First-principles data

the homogeneous gas reaction WOCl4 + H2O → W(OH)2Cl4 (addition route) was studied in ωB97M-V//ωB97X-D3(BJ) (remark: not checked against measurements), where its 298 K activation enthalpy for the singlet channel measured from the separated-reactant asymptote equals 89.6 kJ/mol.